First-principles data

Mo_2 on clean Si(100)-p(2×2) with buckled dimers, lowest-energy geometry found, no chemical reaction with the support / r2SCAN+rVV10 (remark: this method missed its lab check; may include a change of the surface itself; rests on an intact structure that is metastable against reacting with the surface) / binding energy per atom against isolated adatoms (positive if bound) 0.46 eV / energy to detach one atom as an isolated adatom 0.92 eV / energy per atom relative to the bulk metal 1.43 eV / binding energy per atom against free atoms (positive if bound) 4.56 eV